Calculated properties

* GdTaO4 (space group P2/c), -2% biaxial strain in the (001) plane: GGA-PBEsol lowest optical phonon at the zone centre (negative if imaginary) 109.9 cm⁻¹
* AuNi<sub>4</sub>Ti (space group F-43m): r²SCAN+rVV10 volume 12.1 Å³ per atom
* CdHg<sub>2</sub>S<sub>3</sub>TeZn (space group Amm2), under +6.75% shear between [010] and [001]: HSE calculated band gap 0.86 eV
* AgAuCa (space group Imma): GGA-PBEsol density of states within about 0.2 eV of the Fermi level 0.569 states/eV per atom, shear modulus (Hill average) 24.07 GPa, Young's modulus (Hill average) 65.65 GPa, Drude plasma energy (mean over directions) 5.056 eV, resistivity times mean free path, ρλ (mean over directions) 12.74 10⁻¹⁶ Ω m², Poisson's ratio (Hill average) 0.364